Computed values

amorphous InGaZnO4 of low density (4.75 g/cm³), O atom (bonded to 1 In, 1 Ga and 1 Zn at 1.87 to 2.14 Å), defect-free, quenched sample 3
functional: r2SCAN
remark: such values missed their lab check; a learned potential made the glass
¹⁷O quadrupolar coupling constant C_Q: 4.91 MHz
electric-field-gradient (EFG) asymmetry η: 0.53